Calculated properties

| compound | system | functional | remark | result |
|---|---|---|---|---|
| gas-phase reaction InH3(py) → InH3 + pyridine | py: pyridine | a collision-limit estimate on CCSD(T)//PBE0-D3(BJ) | not checked against measurements | maximum possible log10 k∞ at 200 °C, k∞ in s⁻¹ 7.6; maximum possible log10 k∞ at 300 °C, k∞ in s⁻¹ 9.2; maximum possible log10 k∞ at 400 °C, k∞ in s⁻¹ 10.3 |
| gas-phase reaction MoCl4(NMe2) → MoCl4 + NMe2 | - | a collision-limit estimate on CCSD(T)//PBE0-D3(BJ) | not checked against measurements | maximum possible log10 k∞ at 200 °C, k∞ in s⁻¹ -2.3; maximum possible log10 k∞ at 300 °C, k∞ in s⁻¹ 1.3 |
| the gas-phase reaction Fe(CO)4(NCMe) → Fe(CO)3(NCMe) + CO | NCMe: acetonitrile | a collision-limit estimate on ωB97M(2)//PBE0-D3(BJ) | not checked against measurements; far from the other functionals; a ground state's spin is unsure | maximum possible log10 k∞ at 300 °C, k∞ in s⁻¹ 0.6 |
| gas-phase reaction Sn(Me-amd)2 → Sn(Me-amd) + Me-amd | Me-amd: N,N'-dimethylacetamidinato | a collision-limit estimate on CCSD(T)//PBE0-D3(BJ) | not checked against measurements; the program warned about an electronic state | maximum possible log10 k∞ at 200 °C, k∞ in s⁻¹ -13.6; maximum possible log10 k∞ at 300 °C, k∞ in s⁻¹ -7.7; maximum possible log10 k∞ at 400 °C, k∞ in s⁻¹ -3.6 |
| the gas-phase reaction [AlMeCl2]2 → 2 AlMeCl2 | - | a collision-limit estimate on PBE0-D3(BJ) | not checked against measurements | maximum possible log10 k∞ at 200 °C, k∞ in s⁻¹ 5.0; maximum possible log10 k∞ at 300 °C, k∞ in s⁻¹ 7.5; maximum possible log10 k∞ at 400 °C, k∞ in s⁻¹ 9.2 |
| gas-phase reaction IrCp(CO)(CNMe) → IrCp(CNMe) + CO | CNMe: methyl isocyanide | a collision-limit estimate on ωB97M-V//PBE0-D3(BJ) | not checked against measurements; a ground state's spin is unsure | maximum possible log10 k∞ at 400 °C, k∞ in s⁻¹ -2.3 |
| the gas-phase reaction Co(Me-amd)2 → Co(Me-amd) + Me-amd | Me-amd: N,N'-dimethylacetamidinato | a collision-limit estimate on ωB97M-V//PBE0-D3(BJ) | not checked against measurements; a ground state's spin is unsure | maximum possible log10 k∞ at 200 °C, k∞ in s⁻¹ -23.7; maximum possible log10 k∞ at 300 °C, k∞ in s⁻¹ -16.0; maximum possible log10 k∞ at 400 °C, k∞ in s⁻¹ -10.6 |
| gas-phase reaction ZrF(OMe)3 → ZrF(OMe)2 + OMe | - | a collision-limit estimate on ωB97M-V//PBE0-D3(BJ) | not checked against measurements | maximum possible log10 k∞ at 200 °C, k∞ in s⁻¹ -32.6; maximum possible log10 k∞ at 300 °C, k∞ in s⁻¹ -23.4; maximum possible log10 k∞ at 400 °C, k∞ in s⁻¹ -17.0 |
| gas-phase reaction AuMe3(NCMe) → AuMe3 + MeCN | NCMe: acetonitrile | a collision-limit estimate on PBE0-D3(BJ) | not checked against measurements | maximum possible log10 k∞ at 200 °C, k∞ in s⁻¹ 8.4; maximum possible log10 k∞ at 300 °C, k∞ in s⁻¹ 10.0; maximum possible log10 k∞ at 400 °C, k∞ in s⁻¹ 11.1 |